Task: estimate the r²SCAN result for a neutral O vacancy in Al5O6(AsO4) [P1].
Answer: net moment change per monovacancy (ΔM_vac) 0.00 μB

Task: estimate the r²SCAN result for orthorhombic Mg4Sn4Sr3 [Immm].
Answer: average vacancy-set energy 1.07 eV